Calculated properties

Calculations on the 24 Zn atoms in amorphous ternary oxide containing indium and zinc in a mole ratio of 2 to 1 (defect-free, melt-quenched sample 6) with r²SCAN (remark: such values missed their lab check; a learned potential made the glass) yield a mean absolute ⁶⁷Zn quadrupolar coupling constant C_Q over all sites of 21.9 MHz, a mean abs(C_Q) of ⁶⁷Zn (19 sites, Zn–O CN = 4) of 21.2 MHz and a mean abs(C_Q) of ⁶⁷Zn (4 sites, Zn–O CN = 5) of 18.3 MHz.